Calculated properties

When MoRhAg in No. 44 is calculated with DFT-HSE06 (remark: without LO-TO splitting), the highest phonon wavenumber at q = 0 (without LO–TO splitting) is 229 cm^-1.
When NbZrW in No. 74 is calculated with DFT-PBEsol (remark: without LO-TO splitting), the highest phonon wavenumber at q = 0 (without LO–TO splitting) is 327 cm^-1.
When LaAuSe2 in C2/m (on the lattice of LaAuS2) is calculated with DFT-r2SCAN (remark: without LO-TO splitting), the highest phonon wavenumber at q = 0 (without LO–TO splitting) is 289 cm^-1.
We ran HISS on La3Ni2Au in P4/mmm (on the lattice of Y3Ni2Au) (remark: without LO-TO splitting) and found that its highest phonon wavenumber at q = 0 (without LO–TO splitting) is 142 cm^-1.
When LaYBi2 in No. 166 (+0.5% isotropic strain within the (10-10) plane) is calculated with MACE-MPA-0 (machine-learned potential) (remark: without LO-TO splitting), the highest phonon wavenumber at q = 0 (without LO–TO splitting) is 153 cm^-1.
When Ti3Si in No. 223 (lattice parameters set to V3Si values) is calculated with DFT-PBEsol (remark: without LO-TO splitting), the highest phonon wavenumber at q = 0 (without LO–TO splitting) is 406 cm^-1.
We ran DFT-r2SCAN on BaAg2GeSSe3 in No. 1 (remark: without LO-TO splitting) and found that its highest phonon wavenumber at q = 0 (without LO–TO splitting) is 369 cm^-1.
When Sr2IrO3 in No. 71 is calculated with SevenNet-0 (machine-learned potential) (remark: without LO-TO splitting), the highest phonon wavenumber at q = 0 (without LO–TO splitting) is 540 cm^-1.
We ran PET-OMAD-S (machine-learned potential) on ordered In0.5Al0.5P in No. 25 (remark: without LO-TO splitting) and found that its highest phonon wavenumber at q = 0 (without LO–TO splitting) is 442 cm^-1.
When Ni2Ga2Al in No. 164 (-0.5% isotropic strain within the (0001) plane) is calculated with DFT-PBEsol (remark: without LO-TO splitting), the highest phonon wavenumber at q = 0 (without LO–TO splitting) is 369 cm^-1.
We ran DFT-PBEsol on Sb2O2Se in No. 139 (remark: without LO-TO splitting) and found that its highest phonon wavenumber at q = 0 (without LO–TO splitting) is 423 cm^-1.
We ran DFT-PBEsol on Sr6SSe3Te2 in C2/m (remark: without LO-TO splitting) and found that its highest phonon wavenumber at q = 0 (without LO–TO splitting) is 183 cm^-1.
When AgCuTl2S4 in No. 82 is calculated with PET-OMAD-S (machine-learned potential) (remark: without LO-TO splitting), the highest phonon wavenumber at q = 0 (without LO–TO splitting) is 281 cm^-1.
When CdCu4 in No. 87 is calculated with DFT-HSE06 (remark: without LO-TO splitting), the highest phonon wavenumber at q = 0 (without LO–TO splitting) is 188 cm^-1.
We ran DFT-PBEsol on ordered AlAs0.25Sb0.75 in No. 121 (remark: without LO-TO splitting) and found that its highest phonon wavenumber at q = 0 (without LO–TO splitting) is 347 cm^-1.
When TiRh2Al3 in No. 123 (-0.75% isotropic strain within the (001) plane) is calculated with DFT-PBEsol (remark: without LO-TO splitting), the highest phonon wavenumber at q = 0 (without LO–TO splitting) is 391 cm^-1.